Calculated properties

* single V atom on freestanding 1H-WS₂ monolayer with two adjacent S column vacancies (four S atoms missing): rev-vdW-DF2 on r²SCAN+rVV10 geometries (remark: not checked against measurements; leaving the opening costs more) activation energy for penetration of the sheet from the site where it lands 1.87 eV